Calculated properties

| compound | space group | case | expt. | functional | IP [eV] |
|---|---|---|---|---|---|
| TiO2 | P6222 | (10-11) surface, 3.9 Å film | TiO2 (anatase, I41/amd): ionisation energy = 7.3 eV (valence band maximum relative to vacuum) | PBEsol | 7.46 |